* the first transition state in the aqueous cleavage of the Si-Si bond of SiH-Si under the dimer of a nine-atom cage cut from Si(100) and capped with H (a cluster model of silicon) by water, 3 further explicit waters, in pure water, direct path with no adduct; at this point: Si-O forms, Si-Si breaks and 2 H transfers: B3LYP-D4/C-PCM Si-Si distance (bond to the leaving group) 3.257 Å, magnitude of the imaginary frequency 38 cm-1, Si-O distance (forming bond) 1.738 Å, angle between the forming bond and the bond to the leaving group 172 degrees
* amorphous InGaZnO_x (In/Ga/Zn molar ratio 5/1/6), O atom (bonded to 1 In and 3 Zn; 2.63 Å from the defect) at an O vacancy (charge +2; the missing O was bonded to 1 In and 3 Zn; nearest metals Zn at 2.0 Å, In at 2.3 Å, Zn at 2.4 Å, Zn at 2.5 Å and In at 3.6 Å): LAK on r²SCAN geometries (remark: such values missed their lab check; a learned potential made the glass) quadrupole coupling C_Q of ¹⁷O -3.28 MHz
* gaseous [Sc(OMe)3]2: PBE0-D3(BJ) shortest Sc-O distance (centre to ligand) 1.869 Å, longest Sc-O distance (centre to ligand) 2.074 Å, intrinsic atomic orbital charge on the central Sc 1.39 e, Bader charge on the central Sc 2.11 e, distance between the two central atoms 3.181 Å
* Ir(211) with adsorbed BH2F: rev-vdW-DF2 (remark: a bond is so stretched that an adsorbate may be little more than its pieces; some starts fell apart, so it may be short-lived) zero-point energy change on adsorption -0.02 eV, net Bader charge on the adsorbate -0.07 e, work function change on adsorption (one adsorbate per 1.09 nm²) 0.08 eV, highest harmonic wavenumber of the adsorbate 2457 cm-1